Computed values

Q: What does PET-OMat-S (machine-learned potential) give for Ga substituting for Si (next to 6 Co, 1 Fe and 6 Si) in FeCo3Si4 (R3) (1 in 16)?
A: The substitution energy is 0.85 eV.

Task: estimate the r²SCAN result for orthorhombic Ca2MgTe2S (Immm).
Answer: volume 27.7 Å³ per atom

Task: estimate the r²SCAN+SOC result for tetragonal ScRuPtSn(1 0 0) surface (I-4m2) (4.3 Å thick film).
Answer: surface energy 1.49 J/m²

Task: estimate the OFR2 result for triclinic Hf5Ti3Ru2 (P1).
Answer: density of states within about 0.4 eV of the Fermi level 1.093 states/eV per atom

Task: estimate the PET-OMAD-S (machine-learned potential) result for trigonal Sc3RuPt2(10-10) surface (P-3m1) (15.8 Å thick film).
Answer: surface energy 1.71 J/m²

Task: estimate the PET-OMat-S (machine-learned potential) result for rhombohedral Y2SbTe (R-3m).
Answer: energy of formation -1.30 eV per atom

Q: What does HSE06 give for tetragonal Zr4TiIn5(1 1 0) surface (P4/mmm) (6.5 Å thick film)?
A: The density of states within about 0.2 eV of the Fermi level is 0.837 states/eV per atom.

Task: estimate the PBEsol result for tetragonal Ti5In4(1 1 0) surface (I4/mmm) (21.4 Å thick film).
Answer: computed band gap 0.00 eV

Task: estimate the r²SCAN result for rhombohedral Ti2MnCo6As6 (R-3).
Answer: net moment 0.47 μB per atom

Q: What does PBEsol give for monoclinic Cu3O2F2(0 1 0) surface (P21/c) (6.0 Å thick film)?
A: The computed band gap is 0.00 eV.

Task: estimate the r²SCAN result for cubic InSnBi(1 1 0) surface (F-43m) (5.2 Å thick film).
Answer: density of states within about 0.2 eV of the Fermi level 0.315 states/eV per atom

Task: estimate the PET-OMat-S (machine-learned potential) result for Y2Cu6Al (P-3m1) (remark: without LO-TO splitting).
Answer: top optical phonon 298 cm⁻¹